First-principles data

Ti2CoCu [P4/mmm, tetragonal], +0.5% biaxial strain in the (100) plane | LDA (remark: doubtful) | net magnetization: 0.00 μ_B/atom